DFT results

When Pb_Si in α-quartz O2Si (space group P3221) (net spin moment: 0 μB for charge 0, 1 μB for charge -1) is calculated with DD-r2SCAN (remark: one vibration describes it poorly; such values missed their lab check), the Huang Rhys factor (charge 0, from the geometry of charge -1) is 88, the effective phonon energy (charge 0, along the 0/-1 configuration coordinate) is 17 meV, the Huang Rhys factor (charge -1, from the geometry of charge 0) is 58, the effective phonon energy (charge -1, along the 0/-1 configuration coordinate) is 21 meV, the emission width at 0 K (electron capture at charge 0) is 0.51 eV and the emission width at 0 K (hole capture at charge -1) is 0.61 eV.
We ran HSE06-D3(BJ)//r2SCAN+rVV10 on the reaction SiH2Cl* → SiH2* + Cl* (decomposition of an adsorbed fragment; the group's Cl moves to a surface Si atom that is three or more bonds from its site, and its Si atom bonds to a surface Si atom that is two bonds from its site) at the two atoms of one dimer (Si-SiH2Cl and Si-Cl) on otherwise clean Si(001)-2×1 (2.36 nm² cell) (remark: r2SCAN+rVV10 missed its lab check on barriers; a state with two lone dangling bonds may have a lower, spin-polarized form) and found that its activation barrier is 0.65 eV and its reverse barrier is 1.21 eV.
We ran scalar-relativistic r2SCAN on a pair of neutral Kr and Ir atoms in vacuum (lowest state identified, atoms colliding head-on, vs. initial relative kinetic energy) (remark: not checked against measurements; lacks spin-orbit coupling, which matters here) and found that its distance of closest approach (at 1 eV) is 2.171 Å, its distance of closest approach (at 3 eV) is 1.930 Å, its distance of closest approach (at 10 eV) is 1.690 Å, its distance of closest approach (at 30 eV) is 1.448 Å and its distance of closest approach (at 100 eV) is 1.178 Å.
We ran r2SCAN meta-GGA on Cl_N in c-BN (in the q = +2 charge state) and found that its on-site force constant of Cl (in any direction) is 28.3 eV/Å².
When IrO2 (space group P42/mnm) ((100) top surface, current along [001], single crystal with fully diffuse surfaces) is calculated with r2SCAN + a Boltzmann size-effect model (remark: not checked against measurements; its bulk resistivity comes from a calculation that missed its lab check), the thin-film resistivity at 295 K (5 nm thick) is 30.9 μΩ cm, the thin-film resistivity at 295 K (10 nm thick) is 21.8 μΩ cm and the thin-film resistivity at 295 K (20 nm thick) is 16.9 μΩ cm.
We ran DFT-LDA on wurtzite GaN with Sc on 16.7% of the cation sites, with the dopants confined to every second basal plane (stress-free, Ga40Sc8N48 cell, uniform polarization reversal through the layered hexagonal structure) (remark: not checked against measurements) and found that its switching barrier is 332.7 meV per formula unit and its energy of the reversed state relative to the start, with the dopants left in place is 0.2 meV per formula unit.
We ran r2SCAN+rVV10 on ferroelectric t-PbTiO3(001) (P4mm) between (001)-oriented chromium plates with no voltage across them (single-domain PbO-terminated slab, 17 cation layers thick, bcc Cr constrained to the slab's in-plane lattice, abrupt contacts) (remark: the same calculation in HSE06 missed its lab check; carriers spilled into the film in r2SCAN+rVV10, so barriers and fields reflect a pinned band edge, not the interface) and found that its electron barrier (interface that the polarization points away from) is -0.13 eV, its electron barrier (interface that the polarization points toward) is 0.03 eV, its hole barrier (interface that the polarization points away from) is 2.18 eV and its hole barrier (interface that the polarization points toward) is 2.02 eV.
We ran DFT-LDA on monoclinic (P21/c) HfO2 with Gd on 3.12% of the cation sites and F on 1.56% of the anion sites (stress-free, one quasi-random Hf31GdO63F cell) (remark: not checked against measurements) and found that its energy relative to the polar Pca21 phase is -45.1 meV per formula unit.
When the reaction Mo(N(CH3)2)4* → Mo(N(CH3)2)3* + N(CH3)2* on Mo(110) precovered with 3.4 C2H5 per nm² (1.75 nm² surface supercell) is calculated with harmonic transition-state theory on optB88-vdW//rev-vdW-DF2 (remark: the same calculation in rev-vdW-DF2 missed its lab check on clean surfaces' barriers; may be too fast, as any rise to the separated fragments isn't counted), the log10 of the forward rate constant in s⁻¹ (200 °C) is 8.3, the log10 of the forward rate constant in s⁻¹ (300 °C) is 9.2, the log10 of the forward rate constant in s⁻¹ (400 °C) is 9.8 and the log10 of the reaction probability per collision from the gas (300 °C, if the layer doesn't block it) is 0.0.
We ran B3LYP-D4/C-PCM with no outer waters on [ReO2F3(H2O)]⁰(aq) (six-coordinate, distorted octahedral, singlet spin state) and found that its shortest bond length from Re to F is 1.882 Å, its longest bond length from Re to F is 1.936 Å, its shortest bond length from Re to oxo is 1.685 Å, its longest bond length from Re to oxo is 1.695 Å and its bond length from Re to water is 2.249 Å.
We ran B3LYP-D4/C-PCM on the intermediate in the aqueous cleavage of the Ge-H bond of Ge(OH)3-H by water (3 further explicit waters, in pure water, associative path; at this point: adduct) and found that its Ge-H distance (bond to the leaving group) is 1.537 Å.
When the removal of one surface atom as SiF4(g) on 4H-SiC(0001), with one H on each top Si atom, after adsorbing 4.1 HF per nm² (surface unit cell of 0.98 nm²) is calculated with RPBE//r2SCAN+rVV10 (remark: not checked against measurements; a rebuilt layer, which a real surface needn't reach; an upper bound; on the hexagonally stacked one of this polytype's two terraces), the removal energy (at the easiest site found, with any ligands taken from the surface) is 2.05 eV.